Computed values

r2SCAN meta-GGA predicts that Pd2Cr [Cmcm, No. 63] (remark: not the ground state) has a net spin moment of 1.27 μ_B/atom.
r2SCAN meta-GGA gives WV2O6 [C2] (spins alternating (110) planes) a net spin moment of 0.00 μ_B/atom.
DFT-LDA predicts that PtSnVTe6 [Cm, No. 8] has a net spin moment of 0.19 μ_B/atom.
HSE12s gives AgCo2Mg6 [P-3m1, No. 164] a net spin moment of 0.41 μ_B/atom.
DFT (PBEsol) gives Au2Pd6Mn [C2/m, No. 12] a net spin moment of 0.55 μ_B/atom.
PBEsol+SOC gives Sn4CoFe [I422, No. 97] a net spin moment of 0.13 μ_B/atom.
DFT-LDA predicts that MnO4 [P2/m] (spins alternating (100) planes) has a net spin moment of 0.00 μ_B/atom.
DFT (PBEsol) predicts that CrFrTe2 [R-3m, No. 166] (lattice fixed to that of FrCrSe2) has a net spin moment of 0.74 μ_B/atom.
HSE06 hybrid DFT gives Cr7S8 [C2/m] (on the lattice of Cr7Se8) a net spin moment of 1.73 μ_B/atom.
r2SCAN meta-GGA predicts that NdYIn2Al4 [P4/mmm] has a net spin moment of 0.40 μ_B/atom.
DFT (PBEsol) predicts that Rb2VF4 [I4/mmm] (spins 120° spiral) has a net spin moment of 0.00 μ_B/atom.
r2SCAN meta-GGA predicts that Sn4Ni3CaO12 [Im-3, No. 204] has a net spin moment of 0.30 μ_B/atom.
HISS predicts that AuPd4Fe [Pmmm, No. 47] (up-down-up-down spin configuration) has a net spin moment of 0.02 μ_B/atom.
HSE06 hybrid DFT gives Nb2FePb3O9 [P-3m1, No. 164] (lattice fixed to that of Ba3FeNb2O9) a net spin moment of 0.27 μ_B/atom.
HISS predicts that Co2Cr4CAs [P-3m1, No. 164] (lattice fixed to that of Cr4Zn2CAs) has a net spin moment of 2.55 μ_B/atom.
MVS predicts that Ni6FeW [P4/mmm, No. 123] has a net spin moment of 0.72 μ_B/atom.
DFT (PBEsol) gives AuCo4Ta [F-43m, No. 216] (remark: doubtful) a net spin moment of 0.47 μ_B/atom.
PBEsol+SOC predicts that CrPt5 [P4/mmm] (+0.5% biaxial strain in the (001) plane) (remark: doubtful: the run may have ended in a false, metastable or unconverged electronic or spin state) has a net spin moment of 0.03 μ_B/atom.
DFT (PBEsol) gives BiIn2Au3Co2 [Pmm2, No. 25] (P = 8 GPa) a net spin moment of 0.31 μ_B/atom.
r2SCAN meta-GGA gives FeCrNa6Si2C2O14 [Pm, No. 6] (+0.75% shear deformation between [010] and [100]) (remark: not the ground state) a net spin moment of 0.31 μ_B/atom.
DFT (PBEsol) predicts that PbMn6Te7 [R3m] (remark: doubtful) has a net spin moment of 0.70 μ_B/atom.
revTPSS gives Ir6CrV [P4/mmm, No. 123] a net spin moment of 0.19 μ_B/atom.
r2SCAN meta-GGA gives Mn2FePtPd2 [P4mm] (on the lattice of Mn2FePtNi2) a net spin moment of 2.07 μ_B/atom.
Measurements on PtFe3 (Pm-3m) find a saturation moment per atom of 2.24 μB (Cu3Au type, 0 K, ordered state). PBEsol+SOC gives L12 PtFe3 a net spin moment of 2.05 μ_B/atom.
BLYP gives AlPtCoZr [F-43m, No. 216] (lattice fixed to that of TiCoPtAl) a net spin moment of 0.28 μ_B/atom.
DFT (PBEsol) gives Al2MnGeO6 [R3, No. 146] a net spin moment of 0.50 μ_B/atom.
r2SCAN meta-GGA predicts that Cu2AgScF8 [I-4, No. 82] has a net spin moment of 0.17 μ_B/atom.
SCAN+rVV10 predicts that AlMn3Ta2 [Cmmm, No. 65] has a net spin moment of 0.31 μ_B/atom.
r2SCAN meta-GGA predicts that Ni2CuCo3 [P3m1, No. 156] (lattice fixed to that of Co3PtNi2) has a net spin moment of 1.14 μ_B/atom.
WC predicts that Ni4Pt4MnFe [P4mm, No. 99] (remark: not the ground state) has a net spin moment of 1.05 μ_B/atom.
DFT (PBEsol) gives MnHf4 [Ibam, No. 72] (ε_biax = +0.5% in the (001) plane) a net spin moment of 0.13 μ_B/atom.
HSE06 hybrid DFT predicts that CuCrBa4F12 [C2/m, No. 12] has a net spin moment of 0.17 μ_B/atom.